First-principles data

amorphous In-Ga mixed oxide with a molar In-to-Ga ratio of 2:1, O atom (bonded to 1 In and 2 Ga at 1.83 to 2.17 Å), defect-free, quenched sample 1; LAK on r2SCAN geometries (remark: such values missed their lab check; a learned potential made the glass); ¹⁷O NMR quadrupolar coupling parameter C_Q 5.54 MHz
β-Si3N4(0001) surface terminated with 6.0 OH nm⁻² and 6.0 NH nm⁻², bis(acetylacetonato)dioxomolybdenum adsorbed, 1.50 nm² cell; transition-state theory on ωB97M-V//r2SCAN+rVV10 (remark: not checked against measurements; the slab has a lower form); Arrhenius activation energy of molecular desorption at 250 °C 1.29 eV; log10[k_des,mol (s⁻¹)] at 150 °C 4.1; log10[k_des,mol (s⁻¹)] at 250 °C 7.1; log10[k_des,mol (s⁻¹)] at 350 °C 9.1; log10[k_des,mol (s⁻¹)] at 450 °C 10.5
gas-phase reaction Ir(C5Me5)(cod) → Ir(cod) + C5Me5, cod: 1,5-cyclooctadiene; PBE0-D3(BJ); shortest Ir-C distance to the leaving group in the reactant geometry 2.184 Å; r_max(Ir–C), leaving ligand, reactant 2.261 Å; total Mayer-Wiberg bond order to the leaving ligand 1.21; Bader fragment charge of the leaving ligand before dissociation -0.17 e; electronic dissociation energy to unrelaxed fragments 529 kJ/mol
tetragonal Au4 Sc1 [I4/m], r2SCAN structure; PBEsol; ρ₀λ product along a (constant mean free path approximation) 17.0 ×10⁻¹⁶ Ω m²; ρλ along the c axis at constant λ 16.9 ×10⁻¹⁶ Ω m²; resistivity scaling figure of merit ρλ (constant-λ approximation, from orientation-averaged σ) 16.9 ×10⁻¹⁶ Ω m²
cubic Ta [Im-3m], free-standing [100] NW (diameter 0.79 nm), 9 atoms per repeat, 300 K, current along the wire; RPBE on rescaled r2SCAN geometries (remark: not checked against measurements; functionals differ widely on its moments; its moments gain little, and may vanish with more k-points); G_ball 11.8 G₀; ballistic Landauer conductance per cross-sectional area G/A 1.82 ×10¹⁵ S/m²; ballistic conductance per unit area normalised by its bulk value 1.04; conductivity relative to bulk at the same constant relaxation time 0.811
a-SiN:H ([H] = 20 at.%, cell composition Si44N62H26), reaction Si-N + CH3OH → Si-OCH3 + H-N of one molecule with one Si-N bond, at one 1.79 Å bond picked for a low transition state, with the attacked Si bonded to 1 H and 3 N, and the leaving N to 1 H and 2 Si at angles of 119° and 126° to the bond; rev-vdW-DF2 on r2SCAN+rVV10 geometries (remark: not checked against measurements; the glass is a bond-switching model; includes a lasting rearrangement of the glass); reactant complex energy with respect to the isolated molecule and the empty glass -0.13 eV
isolated slab with 5 metal-atom layers built from bulk P21/c Hf0.5Zr0.5O2 in the (111) orientation, Hf and Zr in alternate planes, with 1 H2O taken up on each face per 49 Å² cell; one-shot HSE06 on r2SCAN+rVV10 orbitals and geometries (remark: not checked against measurements; sensitive to the arrangement of H; the k-mesh can miss a band edge); electron affinity from the bulk band edge for the surface with the higher vacuum level 2.39 eV; electron affinity χ of the lower-E_vac face, referenced to the bulk conduction band minimum 2.36 eV
YZn5 [P6/mmm], r2SCAN structure; LAK + Boltzmann transport with a constant mean free path (remark: the same calculation in r2SCAN missed its lab check); low-field ordinary Hall constant at 295 K for a field applied along the a direction (positive if hole-like) 2.01 ×10⁻¹⁰ m³/C; normal Hall coefficient at 295 K in a weak magnetic field parallel to c (negative for n-type conduction) 2.04 ×10⁻¹⁰ m³/C; directionally averaged low-field Hall coefficient R_0 at T = 295 K 2.02 ×10⁻¹⁰ m³/C